First-principles data

Formula	Case	Method	Remark	Coverage-induced shift of the transition-state energy from its clean-surface value, both relative to the gas phase [eV]
formation of Al(CH3)2* and CH3* from Al(CH3)3* on the Al/Rh-terminated (110) facet of RhAl already carrying 15.8 Rh adatoms per nm²	supercell area of 1.01 nm²	rev-vdW-DF2	this method missed its lab check on clean surfaces' barriers; only an estimate, as no saddle converged; the clean surface's value is doubtful; further bonds break past the saddle	-0.95
the reaction IrCl(CO)3* → Ir(CO)3* + Cl* on Si-terminated IrSi(011) (axes b < a < c) precovered with 7.6 Cl per nm²	1.57 nm² cell	RPBE//rev-vdW-DF2	the barrier may be far too high, as the path may not begin at the reactant's lowest pose; the layer rearranges into a higher form than its reference, and a lower one may exist; it binds differently on the clean surface	4.06